PtIr2Fe, (100)-cut slab, about 8 Å thick, with Mn for the outermost Fe by DFT-PBEsol → work function 5.2 eV
D022 TaPd3 (I4/mmm), As substituting for Ta, 1 in 9 by DFT-r2SCAN → density of states within about 0.4 eV of the Fermi level 0.385 states/eV per atom
tetragonal YMg3Ca2 (P4/mmm, tetragonal), In atom occupying a Mg lattice site (In_Mg) (14-fold site), 1 in 12 by DFT-r2SCAN → lattice constant a 3.855 Å, lattice constant c 12.02 Å, mean distance from the doped site to its 14 nearest neighbours 3.571 Å, change in volume per atom -1.026 %
orthorhombic NiLa3 (Pnma, orthorhombic) by PET-OMat-S (machine-learned potential) → formation energy -0.2 eV per atom [observed: formation enthalpy = -52.1 kJ/mol, or -0.135 eV/atom]
triclinic RbP2H3O6 (P-1, triclinic), Si atom occupying a P lattice site (Si_P) (site 2 of 2), 1 in 4 by DD-RSH-CAM → theoretical gap between filled and empty levels 4.952 eV, net spin moment of the cell 1 μB, largest spin moment on one atom 0.133 μB
cubic GaFe2V (Fm-3m, cubic), Zn atom occupying a Ga lattice site (Zn_Ga), 1 in 8 by DFT-r2SCAN → lattice constant a 5.661 Å, mean distance from the doped site to its 8 nearest neighbours 2.459 Å, change in volume per atom -0.081 %
chalcopyrite zinc tin arsenide, vanadium atom occupying a Zn lattice site, 1 in 8 by optB88-vdW+U → net spin moment of the cell 2.918 μB, largest spin moment on one atom 2.450 μB
IrNi2CuAl4 (Pmm2) by BEEF-vdW → density of states within about 0.4 eV of the Fermi level 0.331 states/eV per atom